Compound; Symmetry; System; Method; Result
Bi₂TiZr₃Sb₂; #156; -; r²SCAN+SOC; density of states within about 0.2 eV of the Fermi level 0.434 states/eV per atom
vanadium; #70; -; LDA (VWN); "density of states within about 0.2 eV of the Fermi level 1.334 states/eV per atom; mean Fermi velocity 3.964 10⁵ m/s"
Zn₂AgZr₃; #123; +0.8% equibiaxial strain in (001); HSE06 hybrid DFT; "density of states within about 0.2 eV of the Fermi level 0.521 states/eV per atom; energy relative to the unstrained cell 0.907 meV/atom; mean in-plane stress, positive in tension 0.691 GPa"
Cu₅Ge; #65; -; r²SCAN+D3(BJ)-ATM; density of states within about 0.2 eV of the Fermi level 0.295 states/eV per atom